DFT results

1. MoSeTe (P63mc, no. 186): DFT (LDA) (remark: doubtful: it includes the strain energy of another functional's geometry) energy relative to the P-6m2 order with 0% unlike pairs -8.347 meV/atom
2. WSeTe (P-3m1), P-3m1 order with 0% unlike pairs: DFT (LDA) (remark: doubtful: it includes the strain energy of another functional's geometry) energy relative to the P-6m2 order with 0% unlike pairs 0.262 meV/atom